Computed values

Task: estimate the r2SCAN on r2SCAN+rVV10 geometries result for a freestanding ZrO2 membrane with (101) faces and 8 cation layers, derived from the monoclinic P21/c polymorph (each surface carrying 2 added H2O per 42 Å²) (remark: the same calculation in r2SCAN+rVV10 missed its lab check).
Answer: surface energy (mean of both faces, relative to the crystal and free H2O at 0 K) 0.3 J/m² and energy change from the bare film (per H2O taken up, negative if favorable) -1.805 eV

Task: estimate the r2SCAN on r2SCAN+rVV10 geometries result for a free-standing (11-20) film of 8 cation layers cut from hexagonal (P-3m1) La2O3 (hkl in the 3.9 × 3.9 × 6.1 Å cell setting, 2 H2O/41 Å² adsorbed on each face) (remark: the same calculation in r2SCAN+rVV10 missed its lab check).
Answer: surface energy (mean of both faces, relative to the crystal and free H2O at 0 K) -0.1 J/m² and energy change from the bare film (per H2O taken up, negative if favorable) -1.599 eV

Q: What does one-shot HSE06 on r2SCAN+rVV10 orbitals and geometries give for a free-standing (-201) film of 6 cation layers cut from β (C2/m) Ga2O3 (indexed on a 12.2 × 3.0 × 5.8 Å cell, 2×1 cell, with 2 × (O added as a peroxide) on each face per 45 Å² cell) (remark: not checked against measurements)?
A: The surface energy (mean of both faces, relative to the crystal and free O2 at 0 K) is 2.2 J/m², the energy relative to the bulk β (C2/m) phase and free O2 at 0 K is 502.6 meV per cation, the energy change from the bare film (per O added as a peroxide, taking up O2, negative if favorable) is 1.692 eV and the change in ionisation energy from the bare film (from the bulk band edge, mean of both faces) is 1.44 eV.

Q: What does LDA on rescaled PBEsol geometries give for Pt (100) (Fm-3m, No. 225) (unreconstructed surface) (remark: not checked against measurements)?
A: The surface energy is 2.4 J/m².
Experimentally, Pt (Fm-3m) has a mean surface energy of 2.28 J/m² (solid at melting point).

Task: estimate the LDA on r2SCAN+rVV10 geometries result for a free-standing (010) film of 6 cation layers cut from polar orthorhombic (Pca21) Hf0.5Zr0.5O2 (polar axis c, Hf and Zr in alternate planes, at -3% biaxial strain, bare) (remark: not checked against measurements; it may have no barrier to the lower form; only metastable).
Answer: surface energy (mean of both faces, relative to the equally strained crystal) 2.2 J/m², energy relative to the bulk monoclinic (P21/c) phase without strain 657.4 meV per cation and magnitude of the difference between its faces' vacuum levels 0.02 eV

Task: estimate the one-shot HSE06 on r2SCAN+rVV10 orbitals and geometries result for a T-phase (P42/nmc) HfO2 (100) film with 8 layers of metal ions and vacuum on both sides (indexing cell: 3.6 × 3.6 × 5.2 Å, supercell: 2×1, surfaces: bare) (remark: not checked against measurements; it may have no barrier to the lower form; only metastable).
Answer: surface energy (mean of both faces) 1.7 J/m² and energy relative to the bulk monoclinic (P21/c) phase 629.7 meV per cation

Task: estimate the HSE06 on r2SCAN+rVV10 geometries result for an unsupported (100) thin film of fluorite-structured CeO2 (Fm-3m) with 6 cation layers (Cl substituted for O at 2 Cl per O, 1 O replaced per 29 Å² on each face) (remark: not checked against measurements).
Answer: surface energy (mean of both faces, relative to the crystal and free HCl and H2O at 0 K) 0.5 J/m², energy relative to the bulk cubic (fluorite, Fm-3m) phase and free HCl and H2O at 0 K 158.6 meV per cation, energy change from the bare film (per O replaced by 2 Cl, taking up HCl and giving off H2O, negative if favorable) -1.866 eV, magnitude of the difference between its faces' vacuum levels 0.00 eV and change in ionisation energy from the bare film (from the bulk band edge, mean of both faces) 1.56 eV